| Compound | Space group | System | Method | Remark | Result |
|---|---|---|---|---|---|
| La2IrNi | R3m | - | HSE06+D3(BJ) | without LO-TO splitting | highest Γ-point phonon frequency 285 cm^-1 |
| orthorhombic Be1 Mg2 O3 | #44 | - | r²SCAN | - | average volume per atom 10.0 Å³ per atom |
| AlTiPt6 | P4/mmm | - | EAM (force field) | - | average volume per atom 15.2 Å³ per atom |
| hexagonal As2 Au1 Ba2 Li1 | #187 | +2% isotropic strain within the (10-10) plane | r2SCAN+rVV10 | - | average volume per atom 27.7 Å³ per atom |
| trigonal F1 Na2 O2 Rh1 | #164 | - | SevenNet-0 (machine-learned potential) | - | G_Hill 32.23 GPa; modulus of elasticity (Hill average) 86.52 GPa; single-crystal elastic constant C11 156.6 GPa; single-crystal elastic constant C12 87.86 GPa; single-crystal elastic constant C13 57.83 GPa; single-crystal elastic constant C33 120.1 GPa |
| monoclinic ordered Ra₂SrSe₂.₅S₀.₅ | #12 | - | optB88-vdW | doubtful: it includes the strain energy of another functional's geometry | ΔEf -2.09 eV per atom |
| monoclinic Bi2 Ca1 O1 S3 | #8 | - | HSE06 | - | ΔEf -1.04 eV per atom |
| trigonal C4 Si1 Ta1 Ti2 | #156 | under uniaxial strain of -0.8% in the [0001] direction | HSEsol | - | average volume per atom 12.3 Å³ per atom |
| MgCoO2 | P4/mmm | - | LDA | not the ground state; doubtful | minimum optical phonon frequency ω_min at the Γ point (imaginary modes negative) 208.3 cm^-1 |
| monoclinic ordered GaP₀.₅As₀.₅ | #11 | - | PBEsol | - | aggregate shear-wave velocity VS 3.129 km/s; θD from elastic constants 370.9 K |
| BaVPO6 | P312 | on the lattice of BaVAsO6 | r²SCAN | - | minimum optical phonon frequency ω_min at the Γ point (imaginary modes negative) -141.3 cm^-1; average high-frequency dielectric constant 4.335; directionally averaged long-wavelength refractive index 2.082 |
| rhombohedral Bi1 S1 Te1 Tl1 | #160 | lattice fixed to that of KBiSTe | r²SCAN | without LO-TO splitting | highest Γ-point phonon frequency 176 cm^-1 |
| tetragonal ordered Cs₀.₅Rb₀.₅CdP | #99 | lattice fixed to that of CsRbCd₂As₂ | GW (G₀W₀@PBEsol) | - | theoretical lowest direct bandgap 0.924 eV |
| orthorhombic Pb3 S1 Te3 Zn1 | #38 | - | PET-OMAD-S (machine-learned potential) | - | average volume per atom 31.0 Å³ per atom |
| tetragonal Hf2 Si1 | #140 | under uniaxial strain of -1% in the [110] direction | HSE06 | - | minimum optical phonon frequency ω_min at the Γ point (imaginary modes negative) 101.9 cm^-1 |
| monoclinic Cd5 Hg1 S4 Se2 | #5 | - | rVV10 | - | mean interatomic distance between mercury and its 2 nearest neighbouring atoms 2.450 Å; mean interatomic distance between cadmium and its 2 nearest neighbouring atoms 2.589 Å |